First-principles data

N6Si2Sr5(11-1) surface (space group C2/c, monoclinic) by r2SCAN -> IP 2.06 eV
Ga2O5Pb(110) surface (space group Cmcm, orthorhombic) by r2SCAN -> IP 6.85 eV
tetragonal BaO4W(001) surface by r2SCAN+rVV10 -> IP 7.19 eV
BBaCuLaO5(100) surface (space group P4bm, tetragonal) by r2SCAN -> IP 5.40 eV